Calculated properties

| crystal | symmetry | system | method | remark | me* [m0] |
|---|---|---|---|---|---|
| monoclinic Ag2GeS3 | Cc, No. 9 | (001) plane strained biaxially by -1.5% | LDA | - | 0.09 |
| monoclinic C8H10N2 | P21/c, No. 14 | - | r2SCAN+rVV10 | doubtful: the result may have an error that comes from the set-up or the analysis | 1.61 |
| monoclinic HAlSeO5 | C2/c, No. 15 | at the lattice parameters of HAlSO5 | r2SCAN | - | 0.61 |
| rhombohedral COTe | R3m, No. 160 | 1 GPa | r2SCAN+D3(BJ) | - | 0.91 |
| PdTe2Br6 | P-1 | at 2 GPa | LDA | - | 0.45 |
| tetragonal GaInNa2Te4 | I-42m, No. 121 | - | r2SCAN | - | 0.16 |
| tetragonal AlAgSiTe4 | I-4, No. 82 | - | r2SCAN | - | 0.49 |
| orthorhombic Pb3ZnO4 | Amm2, No. 38 | - | PBEsol | - | 0.52 |